Calculated properties

| crystal | symmetry | method | VB-edge spin splitting Δv from r2SCAN [meV] | spin splitting at the bottom of the conduction band with the r2SCAN meta-GGA [meV] | r2SCAN Rashba coefficient αR at the CBM [eV Å] | valley splitting Δv of the valence band edge at the r²SCAN level [meV] |
|---|---|---|---|---|---|---|
| K5Nb(CN)8 | I-4, No. 82 | r2SCAN with spin-orbit coupling | 0.000 | 0.000 | 0.01 | 0.000 |